compound; space group; system; theory; result
tetragonal MgN8Sc6Sn; P-42m; neutral N monovacancy (V_N) (next to 1 Mg and 3 Sc), calculated in a cell of 32 atoms; r2SCAN+rVV10; "cell spin magnetic moment 1 Bohr magnetons; maximum site-projected spin moment 0.062 Bohr magnetons"
tetragonal Al6CuNi3Ru2; P4mm; neutral Cu-on-Ru antisite defect (Cu_Ru) (site 2 of 2), calculated in a cell of 48 atoms; DFT-HSE06; electronic density of states near the Fermi level (within about 0.4 eV) 0.237 states/eV per atom